formula & space group & theory & result \\
\hline
In3Al2NAs4 & R3m, no. 160 & PET-OMAD-S (machine-learned potential) & lowest zone-center optical phonon frequency (negative if imaginary) 30.42 cm^-1 \\
ZrTiSi2 & Pmc21 & PET-MAD-S 1.6 (machine-learned potential) & lowest zone-center optical phonon frequency (negative if imaginary) 144.2 cm^-1 \\
Hg2CuTi-type Cr2CoAl & - & MACE-MPA-0 (machine-learned potential) & lowest zone-center optical phonon frequency (negative if imaginary) 164.6 cm^-1 \\
HfTiN2 & P-6m2 & PET-OMAD-S (machine-learned potential) & lowest zone-center optical phonon frequency (negative if imaginary) 184.2 cm^-1 \\
Mo3Al & Immm, no. 71 & SevenNet-l3i5 (machine-learned potential) & lowest zone-center optical phonon frequency (negative if imaginary) 92.59 cm^-1 \\
Al2NP & P3m1, no. 156 & LDA & lowest zone-center optical phonon frequency (negative if imaginary) 144.3 cm^-1 \\
Lu2Sc3N5 & Immm, no. 71 & PBE & lowest zone-center optical phonon frequency (negative if imaginary) 106.4 cm^-1 \\
HfTi2V2N5 & Immm, no. 71 & PET-MAD-S 1.6 (machine-learned potential) & lowest zone-center optical phonon frequency (negative if imaginary) 66.05 cm^-1 \\
CoNiB2 & Pmc21, no. 26 & PET-OMat-S (machine-learned potential) & lowest zone-center optical phonon frequency (negative if imaginary) 186.7 cm^-1 \\
Hf2SnS6 & C2/m, no. 12 & optB88-vdW & lowest zone-center optical phonon frequency (negative if imaginary) 56.21 cm^-1 \\
RuNiSi2 & P21, no. 4 & MACE-MPA-0 (machine-learned potential) & lowest zone-center optical phonon frequency (negative if imaginary) 105.7 cm^-1 \\
ordered Mg0.5Hg0.5S & R3m, no. 160 & PBE & lowest zone-center optical phonon frequency (negative if imaginary) 46.14 cm^-1 \\
ordered NiGe0.5Si0.5 & P21/m, no. 11 & SevenNet-l3i5 (machine-learned potential) & lowest zone-center optical phonon frequency (negative if imaginary) 112.0 cm^-1 \\
LiAg2Br3 & Cmmm, no. 65 & PBEsol & lowest zone-center optical phonon frequency (negative if imaginary) 27.16 cm^-1 \\
ordered Sn0.5Si1.5Ge3Pb & P31m, no. 157 & MACE-MPA-0+D3(BJ) (machine-learned potential) & lowest zone-center optical phonon frequency (negative if imaginary) 58.74 cm^-1 \\
ordered Ta0.25Nb0.75As0.25P0.75 & Cm, no. 8 & PBE & lowest zone-center optical phonon frequency (negative if imaginary) 132.6 cm^-1 \\
CoCuSi2 & Pmn21, no. 31 & PBE & lowest zone-center optical phonon frequency (negative if imaginary) 125.7 cm^-1 \\
Ta2NbC3 & P-3m1, no. 164 & LDA & lowest zone-center optical phonon frequency (negative if imaginary) 111.8 cm^-1 \\
MnFePtNi & P4mm, no. 99 & MACE-MPA-0 (machine-learned potential) & lowest zone-center optical phonon frequency (negative if imaginary) 100.4 cm^-1 \\
LaYSc2O6 & Cm, no. 8 & SevenNet-l3i5 (machine-learned potential) & lowest zone-center optical phonon frequency (negative if imaginary) 82.60 cm^-1 \\
Au2AgSn & Cmcm, no. 63 & PET-OMAD-S (machine-learned potential) & lowest zone-center optical phonon frequency (negative if imaginary) 10.62 cm^-1 \\
Mg2CdZnO4 & P3m1 & PBE & lowest zone-center optical phonon frequency (negative if imaginary) 56.75 cm^-1 \\
SnSi2Ge3 & Imm2 & PBEsol & lowest zone-center optical phonon frequency (negative if imaginary) 61.48 cm^-1 \\
MgCdZnO3 & Imm2, no. 44 & PBEsol & lowest zone-center optical phonon frequency (negative if imaginary) 79.68 cm^-1 \\
CuAlNCl & P3m1, no. 156 & PBE & lowest zone-center optical phonon frequency (negative if imaginary) 56.33 cm^-1; mean high-frequency relative permittivity 5.658; directionally averaged long-wavelength refractive index 2.379 \\
CdZn3S2Se2 & P3m1 & PET-OMat-S+D3(BJ) (machine-learned potential) & lowest zone-center optical phonon frequency (negative if imaginary) 35.57 cm^-1 \\
Fe4CoNi2 & R-3m, no. 166 & PET-OMat-S (machine-learned potential) & lowest zone-center optical phonon frequency (negative if imaginary) 128.9 cm^-1 \\
Bi2Sb4Se2Te7 & C2/m, no. 12 & PET-OMat-S+D3(BJ) (machine-learned potential) & lowest zone-center optical phonon frequency (negative if imaginary) 38.41 cm^-1 \\
PtPdSe2S2 & P21/c, no. 14 & PBEsol & lowest zone-center optical phonon frequency (negative if imaginary) 10.56 cm^-1 \\
Nb2SC & Imm2, no. 44 & PET-MAD-S 1.6 (machine-learned potential) & lowest zone-center optical phonon frequency (negative if imaginary) 157.8 cm^-1 \\
ordered ZnS0.4Se0.4Te0.2 & Imm2, no. 44 & MACE-MPA-0 (machine-learned potential) & lowest zone-center optical phonon frequency (negative if imaginary) 41.21 cm^-1 \\
Ti2NbN3 & Immm, no. 71 & PET-OMat-S (machine-learned potential) & lowest zone-center optical phonon frequency (negative if imaginary) 91.63 cm^-1 \\